Simulation summary

Q: What does LAK on r2SCAN+rVV10 geometries give for 2H-MoTe₂ (P63/mmc) with 12.5% of the Mo atoms replaced by Re (1.6×10²¹ cm⁻³) (bulk layered crystal, periodic neutral dopants, undoped r2SCAN+rVV10 lattice, site symmetry mm2, no SOC) (remark: not checked against measurements; another form is close in energy, and other methods may prefer it)?
A: The change in energy on doping of the lowest minority-spin level arising from the splitting of the conduction band edge is -0.096 eV, the spectral weight w of the lowest-lying sublevel of the minority-spin conduction-band edge is 53 %, the minority-spin CB edge shift (doped − undoped), second-lowest split level is 0.050 eV and the spectral weight of the 2nd-lowest sublevel of the split CB edge for minority spin is 34 %.

Task: estimate the DFT (LDA) result for a bilayer of GaSe-type GaInS2 (S-Ga-In-S from the bottom) on PtSe2 midway between AbC AccA and AbC BaaB stacking (stacking order: bottom → top, anions: uppercase, in-plane lattices: strained to match) (remark: not checked against measurements).
Answer: energy relative to AbC AccA stacking 22.05 meV per unit cell, vdW gap d_vdW (atomic plane to atomic plane) 3.014 angstrom and change in electrostatic potential from the bottom vacuum to the top vacuum -264.4 mV

Task: estimate the hybrid DFT (HSE06) result for a Sc–Ta defect pair (ScHf–TaHf) in monoclinic hafnium oxide (lowest formation energy configuration for each q) (remark: not checked against measurements).
Answer: V_rel (q = 0) -3.7 Å³, rate of change of formation energy with (001) in-plane biaxial tensile strain at charge 0 72 meV/% and formation energy change per unit tensile strain under [100] uniaxial stress, defect charge 0 19 meV/%

Q: What does r2SCAN+rVV10 give for the reaction NH3(g) → NH2* + H* (dissociative adsorption; NH2 goes to the Ga atom and H to the N atom) at two bonded surface atoms (bare Ga and bare N) on clean GaN(10-10) with one Si atom substituted at the nearest same-type surface site not bonded to the reaction site (slab model with a 1.32 nm² lateral cell)?
A: The N–Ga distance for the bond formed in the reaction, in the product is 1.85 angstrom and the H–N distance for the bond formed in the reaction, in the product is 1.02 angstrom.